First-principles data

1. Mn$_{2}$ZnC (manganese zinc carbide) in R3m, rhombohedral: LDA (remark: doubtful: it includes the strain energy of another functional's geometry) E$_{f}$ -0.06 eV atom⁻¹